First-principles data

- reaction N2H4* → 2 NH2* on Ru(0001) precovered with 1.3 PhEt per nm², 1.59 nm² cell, PhEt: ethylbenzene: r2SCAN+rVV10//rev-vdW-DF2 (remark: the same calculation in rev-vdW-DF2 missed its lab check on clean surfaces' barriers; the clean surface's cell may differ in width) transition-state destabilization relative to the clean surface, both energies referenced to the gas (positive = less stable) 0.42 eV